Computed values

Task: estimate the r²SCAN + spin-orbit coupling result for holes in NaCl·2H2O (space group P21/c) (remark: The holes are so heavy that they may hop rather than move in bands, which the calculation assumes).
Answer: S at carrier concentration 1e+18 cm⁻³ and T = 300 K 788 μV K⁻¹, S at carrier concentration 1e+19 cm⁻³ and T = 300 K 590 μV K⁻¹, S at carrier concentration 1e+20 cm⁻³ and T = 300 K 391 μV K⁻¹ and S at carrier concentration 1e+21 cm⁻³ and T = 300 K 192 μV K⁻¹